Formula & Symmetry & Case & Method & Elastic shear modulus [GPa] & Tensile modulus [GPa] \\
\hline
rubidium copper bromide (RbCu$_{2}$Br$_{3}$) & Cmcm & - & r²SCAN+rVV10 & 9 & 23 \\
barium bismuth tantalum nitride (Ba$_{2}$BiTaN$_{2}$) & P2$_{1}$/m & spin-restricted & r²SCAN+rVV10 & 26 & 65 \\
B2 AuSc & - & - & DFT (PBE) & 37 & 99 \\
yttrium cobalt iridium boride (YCoIrB$_{2}$) & F222 & - & DFT (PBE) & 44 & 123 \\
OsLaPH & P4/nmm & - & r2SCAN meta-GGA & 73 & 178 \\
cobalt protactinium oxide (Co$_{2}$Pa$_{2}$O$_{7}$) & Fd$\bar{3}$m & - & r²SCAN+U & 49 & 133 \\
Ti$_{2}$Na$_{2}$TeO$_{8}$ & P4$_{3}$2$_{1}$2 & - & r²SCAN+rVV10 & 20 & 54 \\
PtUO4 & P21/c & - & r2SCAN meta-GGA & 42 & 113 \\